Calculated properties

When ZrV3C4 (11-20) (space group R-3m) (4.5 Å thin film) is calculated with DFT (r2SCAN), the work function is 4.0 eV. We ran hybrid DFT (HSE06) on KBaSb (11-20) (space group P63/mmc) (11.9 Å thin film) and found that its average distance from each atom to its closest neighbor is 3.513 Å, its film thickness (nucleus to nucleus) is 9.403 Å and its separation of the closest pair of atoms is 3.353 Å. When Sr3Mg2Cu2As4 (space group P-3m1) is calculated with DFT (LDA) (remark: doubtful: it includes the strain energy of another functional's geometry), the formation energy is -0.9 eV atom⁻¹. We ran DFT (r2SCAN) on Ag2Cu7 (1 0 0) (space group C2/m) (15.6 Å thin film) and found that its electronic density of states near the Fermi level (within about 0.2 eV) is 0.280 states/eV per atom. We ran vdW-DF-C09 on the (10-10) surface of Hf3Co2Au3 (space group P-62m) (18.0 Å film) (remark: doubtful: it includes the strain energy of another functional's geometry) and found that its specific surface energy is 2.9 J/m². We ran PET-OMat-S (machine-learned potential) on neutral tungsten on the titanium site in Ti2WIn (space group P4/mmm) (32-atom cell, chemical potentials of the pure elements) and found that its defect formation energy is 0.9 eV. When neutral rhodium on the silicon site (5-fold site) in MgLa2Rh4Si3 (space group P-4m2) (supercell of 30 atoms) is calculated with DFT (PBEsol), the electronic density of states near the Fermi level (within about 0.4 eV) is 0.553 states/eV per atom. When Ni6GeTe2 (1 0 0) (space group I4mm) (5.5 Å thin film) is calculated with DFT (PBEsol), the electronic density of states near the Fermi level (within about 0.2 eV) is 1.012 states/eV per atom. When AgSnBi (space group F-43m) is calculated with BLYP, the electronic density of states near the Fermi level (within about 0.4 eV) is 0.470 states/eV per atom. We ran MACE-MPA-0+D3(BJ) (machine-learned potential) on niobium replacing indium in zincblende InSb (1 of 16 replaced) and found that its energy of substitution is 2.1 eV. We ran DFT (r2SCAN) on Mn2PdAu3 (space group Cmmm) and found that its electronic density of states near the Fermi level (within about 0.4 eV) is 0.372 states/eV per atom and its largest on-site spin moment is 4.379 μB. When a neutral La interstitial in SrLaAg2Ge2 (space group P-3m1) (24-atom cell) is calculated with DFT (PBEsol), the maximum change in position of a host atom is 2.575 Å. When fluorine replacing oxygen (site 4 of 4) in Sn3GeO8 (space group Pmmm) (1 of 16 replaced) is calculated with DFT (PBEsol), the energy of substitution is 0.4 eV. When N substituting for O in Fr2VOF5 (space group I4mm) (1 in 4) is calculated with GAM (remark: doubtful: the run may have ended in a false, metastable or unconverged electronic or spin state), the largest on-site spin moment is 0.734 μB. When DyNi2P2 (space group I4/mmm) is calculated with OFR2, the cell volume per atom is 14 Å^3/atom. We ran hybrid DFT (HSE06) on Mg5Pt3 (1 0 1) (space group I4/mcm) (7.0 Å thin film) and found that its work function is 3.6 eV. We ran r²SCAN+D3(BJ)-ATM on Zr2Ag3 (1 0 0) (space group P4/nmm) (3.5 Å thin film) and found that its work function is 3.7 eV. We ran DFT (r2SCAN) on MgCd6SeTe6 (space group R3m) and found that its theoretical largest gap near EF is 1.235 eV and its theoretical HOMO-LUMO energy gap ΔEHL is 1.235 eV. When Y6CoCu5 (0 0 1) (space group Immm) (21.6 Å thin film) is calculated with DFT (PBEsol), the theoretical band gap Eg is 0.0 eV. When Sc3Cu2Al (space group P4/mmm) is calculated with PET-OMat-S (machine-learned potential), the formation energy is -0.3 eV atom⁻¹. We ran r²SCAN+SOC on BaPtZn (space group P63/mmc) (remark: doubtful) and found that its electronic density of states near the Fermi level (within about 0.4 eV) is 0.395 states/eV per atom. We ran optPBE-vdW on lithium replacing copper (site 2 of 2) in famatinite-type Cu3AsSe4 (1 of 12 replaced) and found that its energy of substitution is -1.5 eV. We ran CAM-B3LYP+SOC on Cd2HgTe3 (space group Cm) and found that its theoretical largest gap near EF is 3.138 eV and its theoretical HOMO-LUMO energy gap ΔEHL is 3.138 eV. When vacancy-ordered double perovskite Cs2SnBr6 (1 1 1) (18.7 Å thin film) is calculated with DFT (LDA), the electron affinity χ is 5.0 eV. When Cr2Co (space group I4/mmm) is calculated with DFT (PBEsol), the formation energy is 0.1 eV atom⁻¹. We ran PET-OMat-S+D3(BJ) (machine-learned potential) on Hf4TiZn5 (space group P4/mmm) and found that its cell volume per atom is 17 Å^3/atom. We ran DFT (PBEsol) on PbClBr (0 1 0) (space group Pnma) (9.1 Å thin film) and found that its ionization potential is 6.8 eV. When the (110) surface of Ti3GaO (space group Cmcm) (8.9 Å film) is calculated with hybrid DFT (HSE06) (remark: doubtful: it includes the strain energy of another functional's geometry), the specific surface energy is 2.1 J/m². We ran DFT (r2SCAN) on Tl2S2Te (1 1 0) (space group Cmc21) (17.8 Å thin film) and found that its theoretical band gap Eg is 1.0 eV. When phosphorus replacing selenium (6-fold site) in CsGaSe2 (space group C2) (1 of 16 replaced) is calculated with hybrid DFT (HSE06), the theoretical largest gap near EF is 1.828 eV, the theoretical HOMO-LUMO energy gap ΔEHL is 1.534 eV, the net magnetic moment of the simulation cell (spin only) is 1 μB and the largest on-site spin moment is 0.453 μB. When FeSi2 (1 1 0) (space group Fm-3m) (7.6 Å thin film) is calculated with DFT (r2SCAN), the electronic density of states near the Fermi level (within about 0.2 eV) is 0.667 states/eV per atom. We ran MVS on the (111) surface of L12 CrPt3 (space group Pm-3m) (8.9 Å film) and found that its magnetic moment is 1.1 μB per atom.